r²SCAN+rVV10 gives a shorted capacitor of wurtzite GaN (0001) between SrO-ended SrVO3(001) electrodes (8 cation planes thick, cubic perovskite SrVO3 strained to fit the film, abrupt single-domain model, planes counted from the interface that the polarization points away from) (remark: not checked against measurements; an electrode reconstructed) a DOS at the Fermi level in cation layer 7 of 0.043 per eV per cation and a DOS at the Fermi level in cation layer 8 of 0.31 per eV per cation.
r²SCAN+rVV10 predicts that a shorted capacitor of polar (Pca21) Hf0.5Zr0.5O2 (001) between RuAl(110) electrodes (8 cation planes thick, ordered alloy, CsCl-type RuAl strained to fit the film, abrupt single-domain model, polarization counted from cubic fluorite, with 1/2 O removed and 1/2 F added for each outermost cation at its top interface, polarized away from the top interface, planes counted from the interface that the polarization points away from) (remark: not checked against measurements) has a DOS at the Fermi level in cation layer 7 of 0.0054 per eV per cation and a DOS at the Fermi level in cation layer 8 of 0.10 per eV per cation.
r²SCAN+rVV10 predicts that a wurtzite AlN(0001) thin film sandwiched between RhAl(110) electrodes under short-circuit conditions (8 cation planes thick, CsCl-type RhAl strained to fit the film, abrupt single-domain model, polarized from bottom to top, with one N moved from the film's outermost layer into the electrode at the bottom interface, one per 83 Å², neutral cell, planes counted from the interface that the polarization points away from) (remark: not checked against measurements; the electrode is strained by up to 6.4%; an electrode reconstructed) has a DOS at the Fermi level in cation layer 7 of 0.0051 per eV per cation and a DOS at the Fermi level in cation layer 8 of 0.016 per eV per cation.
r²SCAN+rVV10 gives a shorted capacitor of polar (Pca21) Hf0.5Zr0.5O2 (001) between Si-ended CoSi2(001) electrodes (8 cation planes thick, ordered alloy, fluorite-type CoSi2 strained to fit the film, abrupt single-domain model, polarization counted from cubic fluorite, with 1/2 O removed for each outermost cation at its top interface, polarized away from the top interface, planes counted from the interface that the polarization points away from) (remark: not checked against measurements; the electrode is strained by up to 5.1%) a DOS at the Fermi level in cation layer 7 of 0.0048 per eV per cation and a DOS at the Fermi level in cation layer 8 of 0.14 per eV per cation.